Calculated properties

According to SCAN, Ti₃B₂Si (#194) has a density of states N(E) averaged over approximately EF ± 0.4 eV of 0.535 states/eV per atom.